crystal	space group	system	theory	shortest V–V distance [Å]	smallest separation between any vanadium atom and its nearest silicon neighbour [Å]	shortest Si–Si distance [Å]
VSi$_2$ (vanadium disilicide)	P6$_2$22	V randomly substituted for Si, defect-to-lattice-site ratio 3.2:100, corresponding to 5% of the silicon positions	PBEsol	2.46	2.45	2.44